1. X2-Sc2SiO5 (space group C2/c): r2SCANh calculated min. direct gap 6.08 eV, density 3.53 g/cm^3, decomposition energy (negative if stable) 16 meV/atom; vs experiment: density = 3.52 g/cm³ (monoclinic C2/c, single crystal)
2. YGe64 (space group P-43m): r2SCAN meta-GGA average volume per atom 23.1 A^3/atom
3. orthorhombic Cu2Te3 (space group Pmma, no. 51): r2SCAN meta-GGA formation enthalpy 0.01 eV per atom
4. (021)-oriented orthorhombic ordered Ba0.5Ca0.5Sn surface (space group Cmcm, no. 63): r2SCAN meta-GGA work function 2.51 eV